At the r2SCAN ΔSCF on r2SCAN+rVV10 geometries level, an O atom (bonded to H and C, and to Ir of the surface) of intact adsorbed iPrOH on bare (111)-oriented iridium surface (coverage 0.98 per nm²) shows an O 1s BE (vs. EF, one-point calibration to experiment) of 532.54 eV.
According to GGA-PBEsol, Si substituting for Mo at the coincidence interface of tetragonal MoSi2(110) with bcc Ta(110) (one antisite atom per 1.06 nm², matched at 3:7 surface cells, rotated by 24.7°, Ta strained by 1.4% and -3.1%) (remark: the same calculation in r2SCAN missed its lab check; an idealized interface, with no sites tried inside the Ta; the conductor would break within itself first) has a Rice–Wang change in W_sep per antisite atom for the antisite on the Ta-side fracture surface (negative if embrittling) of -1.43 eV.
At the r2SCAN+rVV10 level, Zn and Si co-doped wurtzite GaN (8.33% and 8.33% of cation sites, respectively) ((0001) film at -2% biaxial strain, one quasi-random Ga40Zn4Si4N48 cell) shows an effective number of nearest neighbors of Ga of 3.9, a mean bond length of gallium atoms of 1.919 Å, an effective number of nearest neighbors of Zn of 4.0, a mean bond length of zinc atoms of 1.987 Å, an effective number of nearest neighbors of Si of 4.0 and a mean bond length of silicon atoms of 1.767 Å.
At the r2SCAN-D4//ωB97X-D3(BJ) level, the gas-phase ion-pair formation e⁻ + Sn(nBu)Cl3 → SnCl3⁻ + nBu⁺ (rearranged) + e⁻ (remark: not checked against measurements) shows a thermodynamic energy threshold E_thr at 0 K of 5.66 eV.
At the LAK + Landauer transport level, H at the Σ3 symmetric tilt GB (coherent twin, plane (112), axis [1-10]) in bcc Mo (interstitial, 2.74 solute atoms per nm²) (remark: the same calculation in r2SCAN missed its lab check on pure metals' clean boundaries) shows an additional specific resistance due to the solute of 0.017 fΩ m², a RA product of 0.684 fΩ m², a mean electron reflectivity of 44.1 % and a ballistic Landauer conductance per unit area of 0.6447 ×10¹⁵ S/m².
According to GGA-PBEsol, rutile-type TiO2 ((101) film clamped to the lattice of RuO2, space group P21/c) (remark: not checked against measurements) has a strain energy E_strain relative to the zero-stress cell of 17.3 meV per formula unit, a mean in-plane stress σ∥ (tension positive) of -5.4 GPa, a strain applied to the film plane via the basal-plane lattice parameter (tension positive) of -2.77 % and an in-plane misfit strain from the c lattice constant (tensile positive) of 5.25 %.
According to r2SCAN+rVV10, tetragonal (P42/nmc) Hf0.5Zr0.5O2 with Ce on 12.5% of the cation sites (clamped to the polar phase's (111) plane at 0% biaxial strain, in its own lowest orientation, one quasi-random Hf14Zr14Ce4O64 cell) (remark: the tetragonal cell is distorted, and is tetragonal only on average) has a Z*(Ce), mean of 5.38 e, a Z*(Hf), mean of 5.34 e, a Z*(Zr), mean of 5.46 e and a Z*(O), mean of -2.70 e.
According to r²SCAN, cleavage through a sheet of As on N sites in the (10-10) plane of AlN (P63mc) (wurtzite structure, 1.62 As per nm² or 1 per 4 primitive cells of the plane, neutral cell, cut between atomic planes 1.79 Å apart, with Al and N outermost on both sides, with As in the crystal before cleaving) (remark: on a k-mesh that may miss the band edges) has a calculated electronic gap (incl. any defect levels) of 3.91 eV.